Computed values

PtNb₇ in R3̄m
functional: r2SCAN
density: 9.99 g/cm³
energy above competing phases: 29 meV/atom
cohesive energy: 6.53 eV/atom
states at Fermi level: 0.58 per eV per atom

Al₅Cu₅Sr₂ in Amm2
functional: r2SCAN
mean energy of a set of vacancies: 1.05 eV

CoAl15Ge16O48 in P312
functional: r2SCAN
energy of formation: -2.40 eV/atom

Sc₂GeSe₄ in Fd3̄m, (110)-oriented surface
functional: r²SCAN+rVV10
surface energy: 0.60 J/m2

U2ScNi9 in R3m, (11-23) surface
functional: r2SCAN
surface energy: 2.16 J/m2

Ba7Ta16VO48 in P-31m
functional: r²SCANh
volume: 15.1 Å³/atom

SnNiTeO₆ in P3̄1c, V(O)× center, O-rich
functional: r²SCAN+U
defect formation energy: 3.29 eV

SnBa₄SiS₈ in Pmc2₁
functional: HSE06
calculated least direct gap: 3.27 eV

BiNaSe₂ in R3̄m, V(Se)× center, Se-rich
functional: r²SCAN+rVV10
defect formation energy: 2.39 eV

CsAlBr4 in Pnma, (001) surface, atoms: as cut
functional: r²SCAN+rVV10
semilocal ionisation energy: 7.14 eV
semilocal electron affinity: 2.10 eV

La2Pd2O5 in P42/m
functional: r2SCAN
density: 7.49 g/cm³
energy above competing phases: -60 meV/atom
cohesive energy: 5.76 eV/atom
expt.: density = 7.555 g/cm³ (powder, X-ray)

Sc₂SeS₂ in Fddd
functional: HSE06
calculated band gap: 1.60 eV

half-Heusler LiMgP in F-43m
functional: G0W0 from r²SCAN
calculated least direct gap by G0W0 with spin-orbit coupling: 3.81 eV
calculated excess of the least direct gap over the band gap by G0W0 with spin-orbit coupling: 1.07 eV

BaCuSb2 in P4/nmm, (100) surface
functional: r²SCAN+rVV10
work function: 3.74 eV

V₂O₃ in C2/c, (001)-oriented surface
functional: r²SCAN+U
surface energy: 1.60 J/m2

Ba2Pt3 in Cmce
functional: r2SCAN
elongation of the equilibrium shape: 1
flatness of the equilibrium shape: 1.38
share of the equilibrium shape on its main form of face: 20 %
mean surface energy of the equilibrium shape: 0.79 J/m²
formation energy of a 5 nm particle: -0.745 eV per atom
sphericity of the equilibrium shape: 0.95